Calculated properties

WMoO₆ (Pmm2) by MS2 (remark: doubtful) -> mh* (harmonic average over directions) 1.642 m_e
Rb3Cl2Br (P-6m2) by PBE+D3(BJ) (remark: without LO-TO splitting) -> maximum zone-center phonon frequency (no LO-TO splitting) 165 cm^-1
cubic perovskite cesium lead bromide, +2% strain applied along the [110] axis by PBEsol -> mass density 4.712 g/cc, average nearest-neighbor distance 3.174 angstrom, minimum distance from Br to its nearest neighbors 2.939 angstrom, maximum first-shell Br–neighbour separation r_max 2.949 angstrom, mean lateral strain ε_lat -0.776 %; vs measured: unstrained CsPbBr3 (orthorhombic, Pnma): density 4.86 g/cm³
Fe₂Pb (P6₃/mmc) by LDA -> DOS within ~0.2 eV of EF 1.108 states/eV per atom, spin polarization near EF -61.17 %, maximum atom-resolved spin moment 2.496 μB